Calculated properties

[PBE] trigonal HfZr2N3 (10-10) surface (P-3m1, No. 164), 8.4-Å-thick slab: mean density of states in a window of roughly ±0.2 eV centred on E_F = 0.507 states/eV per atom
[HSE06] Y2ClF, atomically thin sheet: computed E_g = 0.00 eV
[PBE] NaLaGa8 (C2/m) (remark: without LO-TO splitting): top zone-centre optical mode = 234 cm-1
[WC] LiCuO2 (C2/m), (100) surface, 5.0 Å film: electron affinity χ = 5.84 eV
[PBE] α-titanium (0001) surface, 13.9-Å-thick slab: mean nearest-neighbour distance = 2.779 Å, vertical distance between the film's topmost and bottommost nuclei = 11.40 Å, separation of the closest pair of atoms = 2.746 Å
[LDA (VWN)] Pt2SSe3 (Pm), In substituting for Pt (next to 2 S and 4 Se), 25% In: mean density of states in a window of roughly ±0.4 eV centred on E_F = 0.274 states/eV per atom
[r²SCAN+rVV10] rhombohedral BiScO3 (bismuth scandate) (R3c, No. 161), point defect Mn_Sc, 1 of 6 replaced: computed max. energy gap near E_F = 1.473 eV, computed HOMO-LUMO gap = 1.473 eV
[r²SCAN+SOC] zincblende tantalum carbide (110) surface, 8.5-Å-thick slab (remark: doubtful: it includes the strain energy of another functional's geometry): specific surface energy = 2.37 J m-2; vs measured: TaC (phase not stated): mean surface energy 1.29 J/m² (1373 K)